Simulation summary

SbTaBr8 (P2/m) by r2SCAN (remark: doubtful) => orientationally averaged effective hole mass (harmonic average) 0.862 mₑ
Ga₃AlSbPAs₂ (Pm) by PBEsol (remark: doubtful) => orientationally averaged effective hole mass (harmonic average) 0.291 mₑ
ordered Sn₀.₅Ge₂.₅N₄ (R3̄m), -2.4% biaxial strain in the (11-20) plane, other dimensions held by PBEsol (remark: doubtful) => orientationally averaged effective hole mass (harmonic average) 1.084 mₑ
Ga₅AlP₆ (Cm), +2% biaxial strain in the (001) plane, other dimensions held by PBE => orientationally averaged effective hole mass (harmonic average) 0.230 mₑ
HfSn₃O₈ (C2/m), +0.8% biaxial strain in the (001) plane by PBEsol => orientationally averaged effective hole mass (harmonic average) 1.548 mₑ, ΔE vs. the undeformed cell 1.146 meV/atom, avg. in-plane stress (+ = tension) 2.036 GPa
MgB₂ZrO₆ (R3̄), -2.25% biaxial strain in the (0001) plane by GLLB-SC => orientationally averaged effective hole mass (harmonic average) 3.145 mₑ
ZB indium phosphide, +2.4% biaxial strain in the (001) plane, other dimensions held by PBE => orientationally averaged effective hole mass (harmonic average) 0.076 mₑ [experiment: unstrained InP (F-43m): hole mass 0.56 m_e (300 K)]
SiO2 (P6222), +1.5% uniaxial strain along [1-100], other dimensions held by PBEsol (remark: doubtful) => orientationally averaged effective hole mass (harmonic average) 2.488 mₑ